Calculations on a neutral Mo antisite on the Nb site (Mo(Nb)) (8-fold site) in tetragonal Nb2MoRu4Ag (P4/mmm) (cell size N_atoms = 32) with hybrid DFT (HSE06) yield a density of electronic states g(E) within roughly 0.4 eV on either side of the Fermi level of 0.489 states/eV per atom.
Calculations on a neutral N vacancy (V(N)) (site 1 of 5) in trigonal InGa5N5Sb (P3m1) (cell size N_atoms = 36) with DFT (LDA) yield a density of electronic states g(E) within roughly 0.4 eV on either side of the Fermi level of 0.099 states/eV per atom.
With DFT-PBEsol, we obtain for Pb at the In position (Pb(In)) in trigonal SrPtIn (P31m) (1 in every 9 substituted) a density of electronic states g(E) within roughly 0.4 eV on either side of the Fermi level of 0.493 states/eV per atom.
With DFT-PBEsol, we obtain for a neutral Ta vacancy in Ta2Nb5Rh (I4/mmm) (32-atom cell) a density of electronic states g(E) within roughly 0.4 eV on either side of the Fermi level of 0.913 states/eV per atom.
Calculations on a neutral Ga vacancy (V(Ga)) (next to 4 Au and 6 Cu) in triclinic Au3Cu7Ga4 (P-1) (cell size N_atoms = 28) with hybrid DFT (HSE06) yield a density of electronic states g(E) within roughly 0.4 eV on either side of the Fermi level of 0.249 states/eV per atom.
Calculations on rhombohedral ZrTi6Sn4 (R-3m) with OFR2 yield a density of electronic states g(E) within roughly 0.4 eV on either side of the Fermi level of 1.026 states/eV per atom.
Calculations on tetragonal MoFe3Ir12 (P4/mmm) with AM05 (remark: not the ground state) yield a density of electronic states g(E) within roughly 0.4 eV on either side of the Fermi level of 1.085 states/eV per atom, a degree of spin polarisation around EF of 11.10 % and a largest on-site spin moment of 2.628 μB.
With SCAN, we obtain for tetragonal W2B (I4/mcm) a density of electronic states g(E) within roughly 0.4 eV on either side of the Fermi level of 0.500 states/eV per atom.
Calculations on W at the Al position (W(Al)) in cubic Co2FeAl (Fm-3m) (1 in every 8 substituted) with r²SCAN+rVV10 yield a density of electronic states g(E) within roughly 0.4 eV on either side of the Fermi level of 0.223 states/eV per atom, a degree of spin polarisation around EF of 57.76 %, a net μ_spin per cell of 43 μB and a largest on-site spin moment of 3.024 μB.
With DFT-PBEsol, we obtain for a neutral Zr vacancy (site 2 of 3) in YZr5N6 (C2/m) (36-atom cell) a density of electronic states g(E) within roughly 0.4 eV on either side of the Fermi level of 0.252 states/eV per atom.
With BEEF-vdW, we obtain for O at the N position (O(N)) (site 1 of 2) in hexagonal Zr3CN2 (P-6m2) (1 in every 12 substituted) (remark: doubtful: the average over energy may be far from the value at the Fermi level itself, and can even change the other way) a density of electronic states g(E) within roughly 0.4 eV on either side of the Fermi level of 0.271 states/eV per atom.
Calculations on rhombohedral Y6RuO12 (R-3) with vdW-DF2 yield a density of electronic states g(E) within roughly 0.4 eV on either side of the Fermi level of 0.260 states/eV per atom, a degree of spin polarisation around EF of 76.67 % and a largest on-site spin moment of 1.360 μB.